Computed values

At the PBEsol level, rock-salt LaSe shows a calculated energy gap of 0.00 eV. As measured, LaSe (Fm-3m) has a band gap of 0 eV (NaCl type, a metal, no gap).
At the PBEsol level, zinc-blende GaAs shows a calculated energy gap of 0.42 eV. Measurements on it find a band gap of 1.5 eV (300 K).